Formula & Symmetry & System & Theory & Remark & Result \\
\hline
Ni(EtCp)2 adsorbed on α-cristobalite SiO2(101) with 4.9 single silanols per nm² & - & molecular adsorbate, areal density 0.61 nm⁻² & r²SCAN+rVV10 & - & shortest nonbonded C···H distance between adsorbate C and surface H 2.16 angstrom; largest adsorption-induced change in Ni-C bond length 0.034 angstrom \\
perovskite-type SrHfO₃ & - & film orientation: (001), biaxial strain: -3%, SG: I4/mcm & r²SCAN+rVV10 & not checked against measurements & elastic strain energy relative to the stress-free state 111.3 meV per formula unit; average biaxial stress (+ tensile, − compressive) -8.2 GPa \\
gas-phase dissociative electron attachment e⁻ + GeMeBr → GeBr⁻ + CH3 & - & - & r²SCAN-D4//ωB97X-D3(BJ) & not checked against measurements & thermodynamic energy threshold E_thr at 0 K 1.01 eV \\
amorphous ternary oxide containing indium and gallium in a mole ratio of 1 to 1 & - & In atom (neighbours O at 2.13, 2.19, 2.22, 2.23, 2.23 and 2.29 Å; nearest metal Ga at 3.09 Å; 4.83 Å from the defect) at an O vacancy (charge +1; the missing O was bonded to 1 In and 2 Ga; nearest metals Ga at 1.7 Å, Ga at 1.7 Å, In at 2.6 Å, In at 3.6 Å and In at 3.9 Å) & r²SCAN & a learned potential made the glass; this form is never the stable one in HSE06 & N_s↑ − N_s↓ in the atom's PAW sphere 0.002 electrons; p-projected spin density integrated over the atomic PAW sphere 0.001 electrons; atomic d spin population ρ_d within the PAW radius 0.001 electrons \\
orthorhombic TiSi₂ (titanium disilicide) & Cmcm & nickel on the silicon site (NiSi), Si 4c site with nearest-neighbor Si at 2.51 Å & RPBE & not checked against measurements & E_f − E_f,min for Ni sites, Ti-rich limit bounded by zero native defect formation energy 0.00 eV; E_f − E_f,min for Ni sites, Si-rich limit bounded by zero native defect formation energy 0.25 eV; formation energy relative to the most stable Ni site, at the midpoint of the chemical potential range 0.00 eV \\
gas-phase dissociative electron attachment e⁻ + Sn(tBu)(NMe2) → Sn(NMe2)⁻ + tBu & - & - & ωB97M-V//ωB97X-D3(BJ) & not checked against measurements & thermodynamic energy threshold E_thr at 0 K 1.28 eV \\
non-crystalline In₂O₃ & - & In atom (bonded to 5 O; 3.64 Å from the defect) at interstitial H (charge +1; as a hydroxyl; nearest metals In at 2.9 Å, In at 2.9 Å, In at 2.9 Å, In at 3.1 Å and In at 3.1 Å) & r²SCAN & not checked against measurements; a learned potential made the glass; without the cell's charged background, about 0.2 eV higher per unit of positive charge; with the core hole its sign may differ & In 1s BE shift (initial state only) vs. mean In BE of the defect-free film 0.09 eV; change in the atom's initial-state In 1s binding energy on introducing the defect -0.06 eV \\
gas-phase reaction [La(NEtMe)3]2 → 2 La(NEtMe)3 & - & - & ωB97M-V//PBE0-D3(BJ) & not checked against measurements & dissociation enthalpy at 298 K 211.9 kJ/mol; Gibbs free energy change of the reaction at 298 K and 1 bar 151 kJ/mol; Gibbs free energy change of the reaction at 500 K and 1 bar 106 kJ/mol; Gibbs free energy change of the reaction at 700 K and 1 bar 61 kJ/mol \\
the gas-phase dissociative ionization e⁻ + RuHF2 → RuHF + F⁺ + 2 e⁻ & - & - & ωB97M-V//ωB97X-D3(BJ) & not checked against measurements; a ground state's spin is unsure & thermodynamic energy threshold E_thr at 0 K 22.23 eV \\
the gas-phase reaction SiMe(OMe)3 + HF → SiF(OMe)3 + CH4 & - & - & CCSD(T)//PBE0-D3(BJ) & not checked against measurements; the barrier from the reactants' complex may be much higher & single-step enthalpy of the transition state relative to separated reactants at 298 K 144.0 kJ/mol \\
SiI₃OC(CH₃)(CHC(CH₃)(O)) on the Co/Si termination of CoSi(100) & - & - & rev-vdW-DF2 & this method missed its lab check on binding energies; a lower, chelated state may have been missed & adsorption free energy in the harmonic approximation at 200 °C and 10 Pa -1.20 eV; adsorption free energy in the harmonic approximation at 300 °C and 10 Pa -0.87 eV; adsorption free energy in the harmonic approximation at 400 °C and 10 Pa -0.54 eV \\
reaction MoO2Br2* + Si* → MoO2Br* + SiBr* on Si-terminated hexagonal MoSi2(10-11) & - & - & RPBE//rev-vdW-DF2 & - & activation energy relative to the separately adsorbed reactants 0.90 eV \\
the gas-phase protolysis Al(C2H5)3 + N2H4 → Al(NH2NH)(C2H5)2 + C2H6 & - & - & ωB97M-V//ωB97X-D3(BJ) & - & Eckart tunnelling correction κ for the highest-energy TS at 100 °C 3.1; Eckart tunnelling correction κ for the highest-energy TS at 200 °C 2.1; Eckart tunnelling correction κ for the highest-energy TS at 300 °C 1.7; Eckart tunnelling correction κ for the highest-energy TS at 400 °C 1.5 \\
reaction RuBr₂(CO)₃(g) + e⁻ → RuBr(CO)₃⁺(g) + Br⁻(g) + e⁻ & - & - & B2GP-PLYP-D3(BJ)//ωB97X-D3(BJ) & not checked against measurements & thermodynamic energy threshold E_thr at 0 K 7.33 eV \\
gaseous SnH(OMe)2⁺ & - & singlet, cation of: hydridodimethoxotin & ωB97X-D3(BJ) & - & net Hirshfeld charge on the Sn atom 1.03 e; Hirshfeld charge of the lone H atom attached to the central Sn atom 0.05 e; charge on each OCH3 ligand (Hirshfeld) -0.03 e \\
the gas-phase reaction CH3C(O)OH + Si(CH3)(OSiH3)3 → CH4 + Si(OSiH3)3(OC(O)(CH3)) & - & second reactant: a molecular model of a methyl; surface modeled: a low-k organosilicate & transition-state theory with Eckart tunneling on ωB97M-V//ωB97X-D3(BJ) & not checked against measurements & decadic logarithm of the reaction rate constant in cm³ per molecule per second at 100 °C in the high-pressure limit -36.6; decadic logarithm of the reaction rate constant in cm³ per molecule per second at 200 °C in the high-pressure limit -32.4; decadic logarithm of the reaction rate constant in cm³ per molecule per second at 300 °C in the high-pressure limit -29.6; decadic logarithm of the reaction rate constant in cm³ per molecule per second at 400 °C in the high-pressure limit -27.5 \\